Calculated properties

## half-Heusler LiAuSb, (311) facet
r²SCAN results
surface energy: 0.27 J/m2

## Ag3Cu8AuO6 in C2/m, (10-1) surface
r²SCAN+U results
remark: may be polar
surface energy: 0.60 J/m2

## monoclinic ordered ZnSnAs₀.₅P₁.₅ in #5, (101̄) facet
r²SCAN results
surface energy: 0.87 J/m2

## orthorhombic MgCoIrS₄ in #74, (001) facet, without spin polarization
r²SCAN results
remark: may be polar
surface energy: 1.05 J/m2

## orthorhombic CdAl₂O₄ in #62, (001) facet
r²SCAN results
surface energy: 1.42 J/m2

## rhombohedral MoO₂F₂ in #161, (0001) facet
r²SCAN results
surface energy: 0.22 J/m2

## Cs2Te2S in Pnma, (101) surface
r²SCAN+rVV10 results
surface energy: 0.25 J/m2

## orthorhombic SrCu₄Zn₂ in #62, (010) facet
r²SCAN results
surface energy: 0.94 J/m2

## rhombohedral NaIrSe₂ in #166, (101̄7) facet
r²SCAN+rVV10 results
surface energy: 0.78 J/m2

## tetragonal GaAlTeO₆ in #102, (100) facet
r²SCAN results
surface energy: 1.54 J/m2

## trigonal MgBeMn₂Ga₃AlMo₃O₁₆ in #156, (112̄0) facet
r²SCAN results
surface energy: 1.44 J/m2

## FeRuTe2Se2 in Pm, (10-2) surface, no spin
r²SCAN+rVV10 results
remark: may be polar
surface energy: 1.19 J/m2

## MgInGaSnN4 in Pc, (210) surface
r²SCAN results
surface energy: 1.69 J/m2

## orthorhombic AcPb₃ in #63, (041) facet
r²SCAN results
surface energy: 0.51 J/m2

## monoclinic Ca₄(O₂)F₆ in #12, (112̄) facet
r²SCAN+rVV10 results
surface energy: 0.63 J/m2

## orthorhombic CsRbMgCd₂Te₄ in #55, (011) facet
r²SCAN+rVV10 results
surface energy: 0.35 J/m2

## trigonal Ni₄Be₅Si₂ in #164, (101̄0) facet, without spin polarization
PBEsol results
surface energy: 2.22 J/m2

## SiPF7 in P1, (1-11) surface
r²SCAN+rVV10 results
surface energy: 0.11 J/m2

## tetragonal HfTi₂O₆ in #141, (101) facet
r²SCAN+rVV10 results
surface energy: 0.98 J/m2

## Cs2Zn3SnTe6 in C2/c, (11-1) surface
r²SCAN+rVV10 results
surface energy: 0.31 J/m2

## trigonal Li₄Cu₂Te₃ in #164, (0001) facet
r²SCAN+D4 results
surface energy: 0.23 J/m2

## tetragonal MgW₂O₆ in #136, (110) facet
r²SCAN results
surface energy: 0.80 J/m2

## orthorhombic CrFeNi₂B₄ in #25, (110) facet
r²SCAN results
surface energy: 2.31 J/m2

## orthorhombic B₂CN in #51, (013) facet
r²SCAN results
surface energy: 2.56 J/m2

## half-Heusler LiInSi, (110) facet
r²SCAN+rVV10 results
surface energy: 0.90 J/m2

## orthorhombic CsIn₂Sb₂ in #71, (105) facet
r²SCAN+rVV10 results
surface energy: 0.35 J/m2

## TiO₂-II in #60, (121) facet
r²SCAN results
surface energy: 1.17 J/m2
experiment: TiO2 (rutile, P42/mnm): mean surface energy 2.2 J/m² (anhydrous surface)

## BaBe8As2P4 in Immm, (103) surface
r²SCAN+rVV10 results
surface energy: 0.76 J/m2

## orthorhombic Rb₄Pd₂PoSe₂S in #25, (011) facet
r²SCAN+rVV10 results
remark: may be polar
surface energy: 0.48 J/m2

## Tl2SnTeS2 in Pnma, (001) surface
r²SCAN+rVV10 results
surface energy: 0.20 J/m2

## tetragonal Ag₂Be₁₇S₁₈ in #115, (001) facet
r²SCAN results
surface energy: 0.79 J/m2

## orthorhombic MgAl₂Te₄ in #38, (122) facet
r²SCAN+rVV10 results
surface energy: 0.46 J/m2